vanadium on Mo's site in free-standing monolayer MoS2 (2H) under 2% biaxial tension was studied in rev-vdW-DF2 (remark: not checked against measurements), where its ΔH_f of the neutral defect from bcc V and bcc Mo equals 0.19 eV.
Nb on W's site beside N on Se's site in free-standing monolayer 2H-WSe2 was studied in hybrid DFT (HSE06) (remark: a lower bound, as the guest's own compounds aren't counted; not checked against measurements), where its formation energy in the neutral charge state (W-rich, bcc Nb and N₂ gas as the Nb and N reservoirs) equals -0.52 eV and its formation energy in the neutral charge state (Se-rich, bcc Nb and N₂ gas as the Nb and N reservoirs) equals -1.50 eV.